Calculated properties

With HSE06, we obtain for the point defect Cr_Si in Si₂N₂O (Cmc2₁) (net spin 2 μB at charge 0 and 3 μB at charge -1) (remark: from an extrapolated curve; such barriers missed their lab check, and real ones can be far lower) a classical capture barrier from the configuration-coordinate curves (electron capture at charge 0) of 1.07 eV. With r2SCAN+rVV10, we obtain for one Si atom on free-standing graphene with a six-atom hole (one ring) whose 6 rim atoms each carry one F (at the transition state for passing through) a distance from the sheet's mid-plane of 1.54 Å, a Bader charge of Si of 1.61 e, a magnetic moment in the PAW sphere of Si of 0.00 μB, a shortest distance from the guest Si to the sheet's C of 1.87 Å, a shortest distance from the guest Si to the sheet's F of 1.91 Å and a largest displacement of an atom of the sheet of 0.89 Å. Calculations on Ga diffusion along the Σ5 (310)[001] symmetric tilt grain boundary in fcc Rh with r²SCAN (remark: this method missed its lab check; may depend on the cell's width) yield an activation energy including any defect formation (along [001]) of 2.06 eV, an activation energy in the easiest direction minus the bulk's of -1.77 eV and an activation energy in the easiest direction minus the bulk's, plus the segregation energy of -2.07 eV. With one-shot HSE06 on r2SCAN+rVV10 orbitals and geometries, we obtain for an unsupported 6-cation-layer ZrO₂ (101) slab cleaved from the tetragonal P42/nmc phase (indexed on a 3.6 × 3.6 × 5.2 Å cell, bare, doped with 1 Ca for Zr and 1 O vacancy per 45 Å² cell, dopants in the second cation layer) (remark: the same calculation in r2SCAN+rVV10 missed its lab check; the doped film is only metastable with the dopants in the middle; includes a rearrangement of a face with the dopants in the middle) a segregation energy from the film's middle (negative if favorable) of -0.832 eV per Ca. With HSE06//r2SCAN+rVV10, we obtain for the SrO-terminated (001) surface of tetragonal SrTiO₃, bare before adsorbing 5.0 HCl per nm² (1.21 nm² cell) (remark: a rebuilt layer, which a real surface needn't reach) a highest occupied level of the slab's upper half (relative to vacuum) of -7.20 eV and a lowest unoccupied level of the slab's upper half (relative to vacuum) of -3.61 eV. Calculations on the reaction RuCp2* → Ru(Cp)* + (Cp)* on Al-terminated RuAl(100) precovered with 3.1 CH3CH(CH2)CH3 per nm² (1.61 nm² cell) with harmonic transition-state theory on optB88-vdW//rev-vdW-DF2 (remark: the same calculation in rev-vdW-DF2 missed its lab check on clean surfaces' barriers; DFT didn't follow the whole path; may be too fast, as any rise to the separated fragments isn't counted) yield a log10 of the forward rate constant in s⁻¹ (200 °C) of -15.8, a log10 of the forward rate constant in s⁻¹ (300 °C) of -10.8, a log10 of the forward rate constant in s⁻¹ (400 °C) of -7.3 and a log10 of the reaction probability per collision from the gas (300 °C, if the layer doesn't block it) of -20.4. With RPBE ΔSCF on r2SCAN+rVV10 geometries, we obtain for a Cl atom (bonded to W) of intact adsorbed WOCl4 on clean TiN(100) (coverage 0.86 per nm²) (remark: not checked against measurements; a charge-transfer final state, so the main line may lie higher) a core-level Cl 2p3/2 binding-energy shift (relative to Cl bonded to W in gaseous WOCl4, after adding the adsorbate-free surface's work function) of -5.29 eV. Calculations on a Ga atom (bonded to 1 F at 1.84 Å and 3 N at 1.92 to 1.94 Å; bonded to the added F; 1.0 Å into the GaN from the interface at the Ga face (0001) of GaN) at a Ga dangling bond (backed by three N) with added F (charge 0; 0.2 Å into the GaN from the interface at the Ga face (0001) of GaN) in a stack of Al₂SiO₅-covered GaN(0001) with HSE06 ΔSCF (remark: atoms' shifts narrowly missed their lab check; one small model of the interface) yield a core-level Ga 2p binding-energy shift (relative to the mean line inside the GaN without the defect) of 0.54 eV. With r²SCAN, we obtain for an In atom (bonded to 5 O; to 6 O without the defect; 3.70 Å from the defect) at interstitial H (charge +1; as a hydroxyl; nearest metals In at 2.6 Å, In at 2.7 Å, In at 2.7 Å, In at 2.9 Å and In at 2.9 Å) in amorphous-phase In₂O₃ (remark: not checked against measurements; a learned potential made the glass; without the cell's charged background, about 0.2 eV higher per unit of positive charge; with the core hole its sign may differ) an initial-state In 1s binding-energy shift (relative to its element's mean in the defect-free film) of -0.03 eV and an initial-state In 1s binding-energy shift (relative to the same atom without the defect) of 0.21 eV. Calculations on a 5-atom Sn cluster on β-Si3N4(10-10) with 4.5 NH2 and 4.5 NH per nm² (lowest form found, unreacted with the surface) with r2SCAN+rVV10 (remark: this method missed its lab check; may include a change of the surface itself) yield a binding energy per atom against isolated adatoms (positive if bound) of 1.36 eV and an energy to detach one atom as an isolated adatom of 2.00 eV. Calculations on the gas-phase insertion SiH(N(CH3)2)3 + SiF2 → CH3N(CH3)Si(N(CH3)2)(SiHF2)N(CH3)CH3 with ωB97M-V//ωB97X-D3(BJ) (remark: this method missed its lab check on activation energies) yield an activation enthalpy at 298 K (from separated reactants, singlet path) of 81.4 kJ/mol. Calculations on the reaction Zr(hfac)3* + F* → Zr vacancy + ZrF(hfac)3(g) at a top Zr atom (originally bonded to 6 F; already out on the surface, 6.4 Å from its lattice site) on surface-fluorinated monoclinic ZrO₂(-111) (F coverage: 18.0 atoms/nm²) (in a rebuilt form of the surface, 1.33 nm² cell) with r2SCAN+rVV10 (remark: not checked against measurements; crowded by its periodic images; the surface has many rebuilt forms, and lower ones may exist; the surface is metastable, as it has a lower form) yield a desorption energy of the etch product of 3.26 eV. Calculations on the gas-phase dissociative electron attachment e⁻ + Ti(SiH3)(NMe2)3 → Ti(SiH3)(NMe2)2⁻ + NMe2 with PBE0-D3(BJ)//ωB97X-D3(BJ) (remark: not checked against measurements) yield a thermochemical threshold energy at 0 K of 2.62 eV. Calculations on Ag (Fm-3m) (in shear on (110) along [001], other stresses relaxed) with r²SCAN yield a strain energy (at 1.4% shear strain) of 0.4 meV/atom, a strain energy (at 3.5% shear strain) of 2.8 meV/atom, a strain energy (at 7% shear strain) of 11.3 meV/atom, a strain energy (at 10.5% shear strain) of 25.3 meV/atom and a strain energy (at 14% shear strain) of 43.8 meV/atom. Calculations on H migration (outward) at Mo₃Si(110) (Si termination) (the most weakly bound atom of an adsorbed layer of 10.3 H atoms/nm² (7 per cell), with the others left on the surface, from its most stable site 2.15 to 4.3 Å deep to that up to 2.15 Å deep, no tunneling) with BEEF-vdW + harmonic transition-state theory on rescaled rev-vdW-DF2 geometries and vibrations (remark: not checked against measurements) yield a log10 of the rate constant in s⁻¹ (200 °C) of 10.0, a log10 of the rate constant in s⁻¹ (300 °C) of 10.6 and a log10 of the rate constant in s⁻¹ (400 °C) of 11.0. With r2SCAN on HSE06 geometries, we obtain for Ga on Zr's site next to Ga on Zr's site in monoclinic ZrO2 (P21/c) (charge -1, spin 1/2, about C1 symmetry, nucleus: O with 4 Zr at 2.15 to 2.29 Å, 2.85 Å from the atom with the most spin) (remark: this charge is never the stable one; in a test radical the isotropic part was over 25% off the all-electron value) an isotropic ¹⁷O hyperfine coupling a of -3.77 MHz and an axial ¹⁷O hyperfine coupling b (A∥ = a + 2b) of -3.19 MHz. Calculations on an O atom (of a hydroxyl; neighbours Ga at 1.90 Å (which has 5 O), In at 2.08 Å (5 O); H at 0.987 Å; 0.99 Å from the defect) at interstitial H (charge +1; as a hydroxyl; nearest metals Ga at 2.5 Å, In at 2.7 Å, In at 2.8 Å, Ga at 3.1 Å and In at 3.1 Å) in amorphous In-Ga mixed oxide with a molar In-to-Ga ratio of 2:1 with r2SCAN with half a core hole (remark: such values missed their lab check; a learned potential made the glass; includes a lasting rearrangement of the glass) yield a shift of the onset of the O K-edge absorption (relative to the same atom without the defect) of 1.66 eV and a shift of the centroid of the O K-edge absorption (relative to the same atom without the defect) of 1.55 eV. With r2SCAN-D4//ωB97X-D3(BJ), we obtain for the gas-phase dissociative electron attachment e⁻ + CrO2(OEt)2 → CrO2(OEt) + OEt⁻ (remark: not checked against measurements; the double hybrid and the other functionals disagree) a thermochemical threshold energy at 0 K of 1.82 eV. Calculations on the gas-phase dissociative electron attachment e⁻ + Sc(NH2)(NEtMe)2 → Sc(NEtMe)2⁻ + NH2 with r2SCAN-D4//ωB97X-D3(BJ) (remark: not checked against measurements) yield a thermochemical threshold energy at 0 K of 3.62 eV. Calculations on the ligand transfer F* + SiCl(CH3)3 → Cl* + SiF(CH3)3, which hands Cl to a top Hf atom (originally bonded to 5 F and 3 O) on surface-fluorinated monoclinic HfO₂(-111) (F coverage: 18.3 atoms/nm²) (1.31 nm² cell) with r2SCAN+rVV10 (remark: not checked against measurements; the starting site has a lower form; the surface is metastable, as it has a lower form) yield an adsorption energy before reaction (negative if bound) of -0.61 eV and a reaction energy (from the separated reactants to the separated products, in the surface's lowest form found) of 0.03 eV. With r2SCAN+rVV10, we obtain for GaN in the zinc blende structure with P on 2.08% of anion sites (stress-free, Ga48PN47 cell) a volume per cation site of 22.92 Å³. Calculations on the Mg_Al-Ti_Al complex in AlN (charge +1, spin 1/2, about Cs symmetry, nucleus: Al with 4 N at 1.87 to 1.91 Å, 1.91 Å from the atom with the most spin, mean of 2 alike) with DD-PBE0 on HSE06 geometries (remark: the isotropic part lacks core polarization) yield an isotropic ²⁷Al hyperfine coupling a of -25.9 MHz and an axial ²⁷Al hyperfine coupling b (A∥ = a + 2b) of 0.99 MHz. With r²SCAN, we obtain for a Zn atom (bonded to 4 O at 1.95 to 2.03 Å) in amorphous phase of In-Ga-Zn-O with 1:1:2 cation stoichiometry (defect-free, quenched sample 8) (remark: such values missed their lab check; a learned potential made the glass) a quadrupole coupling C_Q of ⁶⁷Zn of -12.2 MHz and a field-gradient asymmetry η of 0.73. With spin-polarized r2SCAN+rVV10 on geometries relaxed without spin, we obtain for a shorted capacitor of wurtzite Al0.67Sc0.33N (0001) between Pt(111) electrodes (8 cation planes thick, ordered alloy with zigzag chains of the rarer cation, fcc Pt strained to fit the film, abrupt single-domain model, with Ru in place of the metal of the electrode's first plane at its top interface, at the top electrode) (remark: the same calculation in r2SCAN+rVV10 missed its lab check; an electrode reconstructed; includes any change in the interface's bonding) a change in the electron barrier on polarization switching (pointing away from the electrode minus toward it) of -0.25 eV.